[N12] BeHg4Se5 (I-4, #82): lowest optical phonon at the zone centre (negative if imaginary) = 26.70 cm⁻¹
[DFT-PBEsol] zincblende zinc sulphide (F-43m, #216), (111) plane strained biaxially by -3%: lowest optical phonon at the zone centre (negative if imaginary) = 296.3 cm⁻¹, mean lattice thermal conductivity at 300 K = 43.01 W/(m K), lattice thermal conductivity across the c axis at 300 K = 40.55 W/(m K), lattice thermal conductivity along the c axis at 300 K = 47.93 W/(m K), mean lattice thermal conductivity at 300 K with a single isotope of each element = 50.29 W/(m K) [experiment: ZnS (cubic, F-43m): thermal conductivity = 27 W/(m K) (single crystal, undoped); unstrained ZnS (zincblende, F-43m): thermal conductivity = 0.26 W/(cm K) (300 K)]
[DFT-r2SCAN] Sr2Li2SiGe (P4mm, #99): lowest optical phonon at the zone centre (negative if imaginary) = 95.25 cm⁻¹
[WC] Na2AlGaTe4 (I-42m, #121): lowest optical phonon at the zone centre (negative if imaginary) = 65.13 cm⁻¹
[DFT-r2SCAN] Y3Co2Ga (P4/mmm, #123), (001) plane strained biaxially by -1.5%: lowest optical phonon at the zone centre (negative if imaginary) = 79.34 cm⁻¹
[DFT-PBEsol] In3Al2Sb2As3 (R3m): lowest optical phonon at the zone centre (negative if imaginary) = 28.27 cm⁻¹
[DFT-r2SCAN] MgMn2Hg2Te5 (Imm2, #44), at the lattice parameters of MgCd2Hg2Te5: lowest optical phonon at the zone centre (negative if imaginary) = 21.49 cm⁻¹
[DFT-PBEsol] BeCd4Se5 (I-4, #82): lowest optical phonon at the zone centre (negative if imaginary) = 51.17 cm⁻¹
[MACE-MPA-0 (machine-learned potential)] Ca3GeO (Imma, #74): lowest optical phonon at the zone centre (negative if imaginary) = -47.48 cm⁻¹
[SevenNet-l3i5 (machine-learned potential)] HfGeS4 (I41/a, #88): lowest optical phonon at the zone centre (negative if imaginary) = 71.47 cm⁻¹
[PET-OMAD-S (machine-learned potential)] SrCa2Al (P4mm): lowest optical phonon at the zone centre (negative if imaginary) = 85.81 cm⁻¹
[DFT-r2SCAN] CsKH2 (R3m), on the lattice of CsRbH2: lowest optical phonon at the zone centre (negative if imaginary) = 47.01 cm⁻¹, mean electronic relative permittivity = 2.725, long-wavelength refractive index (mean over directions) = 1.651, birefringence (extraordinary less ordinary index) = 0.023
[PET-OMat-S+D3(BJ) (machine-learned potential)] CsKCd2As2 (P-3m1): lowest optical phonon at the zone centre (negative if imaginary) = 40.24 cm⁻¹
[DFT-PBEsol] SrZn2GaSi (I4mm, #107), +2.4% strain along [100], no Poisson relaxation: lowest optical phonon at the zone centre (negative if imaginary) = 72.17 cm⁻¹
[PET-OMAD-S (machine-learned potential)] Na2MgZrTe4 (P2/m, #10): lowest optical phonon at the zone centre (negative if imaginary) = 36.90 cm⁻¹
[PET-MAD-S 1.6 (machine-learned potential)] SrCuIn3 (I4mm, #107): lowest optical phonon at the zone centre (negative if imaginary) = 63.20 cm⁻¹
[DFT-r2SCAN] Zr2Mo3Ir (R-3m, #166), shear strain of +3% between the [11-20] and [1-100] directions: lowest optical phonon at the zone centre (negative if imaginary) = 108.4 cm⁻¹
[SevenNet-0 (machine-learned potential)] K2PbTiTe4 (P2/m, #10): lowest optical phonon at the zone centre (negative if imaginary) = 24.82 cm⁻¹
[PET-OMat-S (machine-learned potential)] Sr4CdHgAs4 (Cm, #8): lowest optical phonon at the zone centre (negative if imaginary) = 44.75 cm⁻¹
[PET-OMat-S (machine-learned potential)] Ag10InSn (C2/m, #12), (001) plane strained biaxially by -1.5%: lowest optical phonon at the zone centre (negative if imaginary) = 55.71 cm⁻¹
[DFT-HSE06] Ni2AuGa (P4/mmm, #123), +2.4% biaxial (001) strain at constant perpendicular cell length: lowest optical phonon at the zone centre (negative if imaginary) = 81.63 cm⁻¹
[PET-OMat-S (machine-learned potential)] rocksalt tin monoselenide, -3% strain applied along the [111] axis: lowest optical phonon at the zone centre (negative if imaginary) = -40.50 cm⁻¹
[DFT-HSE06] LaRh2B2O (I4/mmm): lowest optical phonon at the zone centre (negative if imaginary) = 115.7 cm⁻¹
[DFT-PBEsol] Ga2Al3P3Sb2 (R3m, #160), at the lattice parameters of Ga2Al3P3As2: lowest optical phonon at the zone centre (negative if imaginary) = 22.15 cm⁻¹
[MACE-MPA-0 (machine-learned potential)] ZrRuAl (Cmcm, #63): lowest optical phonon at the zone centre (negative if imaginary) = 105.0 cm⁻¹
[WC] KNaZnTe2 (I-4m2, #119): lowest optical phonon at the zone centre (negative if imaginary) = 56.69 cm⁻¹
[DFT-r2SCAN] Hf2Cr3Mn (R-3m, #166), +3.6% strain applied along the [11-20] axis: lowest optical phonon at the zone centre (negative if imaginary) = 152.2 cm⁻¹
[DFT-PBEsol] CsYCdCl6 (P312, #149): lowest optical phonon at the zone centre (negative if imaginary) = 37.79 cm⁻¹, mean electronic relative permittivity = 2.716, long-wavelength refractive index (mean over directions) = 1.648, birefringence (extraordinary less ordinary index) = -0.097
[DFT-r2SCAN] Ca3Zn2P4 (C2/m): lowest optical phonon at the zone centre (negative if imaginary) = 105.0 cm⁻¹
[DFT-r2SCAN] AgSnP (R3m): lowest optical phonon at the zone centre (negative if imaginary) = 57.48 cm⁻¹
[PBEsol+D3(BJ)-ATM+SOC] cubic barium disilicide: lowest optical phonon at the zone centre (negative if imaginary) = 58.07 cm⁻¹
[GFN1-xTB (tight binding)] molybdenum trisulfide (Imma, #74), (001) plane strained biaxially by -1%: lowest optical phonon at the zone centre (negative if imaginary) = 69.11 cm⁻¹